DFT results

a-SiO2 (4.1 Si-CH3/nm²), reaction Ru(tmm)(CO)3 → RuC7H6O3(CH3)* (in which the surface's Si-C bond parts, with what it took from the surface in brackets; Ru(tmm)(CO)3 = tricarbonyl(trimethylenemethane)ruthenium), supercell area 1.45 nm², p_gas = 10 Pa by transition-state theory on ωB97M-V//r2SCAN+rVV10 (remark: r2SCAN+rVV10 missed its lab check on sticking probabilities; may include the release of crowding strain; one patch of a glass that a learned potential made; the saddle may be that of another motion; the slab may have a lower form; with estimated vibrations) => log10 of the net rate per site in s⁻¹, ignoring competing reactions (150 °C) -37.9, log10 of the net rate per site in s⁻¹, ignoring competing reactions (250 °C) -30.3, log10 of the net rate per site in s⁻¹, ignoring competing reactions (350 °C) -25.1, log10 of the net rate per site in s⁻¹, ignoring competing reactions (450 °C) -21.3
a-Si3N4 with 4.3 NH2/nm² and 4.3 NH/nm², reaction NH2* + HexSH → C6H13S* + NH3 (HexSH = hexanethiol), supercell area 1.16 nm², p_gas = 10 Pa by transition-state theory on HSE06-D3(BJ)//r2SCAN+rVV10 (remark: r2SCAN+rVV10 missed its lab check on sticking probabilities; a higher saddle may lie on the way; its edge-sharing tetrahedra may be unusually reactive; one patch of a glass that a learned potential made; the slab has a lower form) => log10 of the net rate per site in s⁻¹, ignoring competing reactions (150 °C) -3.4, log10 of the net rate per site in s⁻¹, ignoring competing reactions (250 °C) -3.2, log10 of the net rate per site in s⁻¹, ignoring competing reactions (350 °C) -3.1, log10 of the net rate per site in s⁻¹, ignoring competing reactions (450 °C) -2.9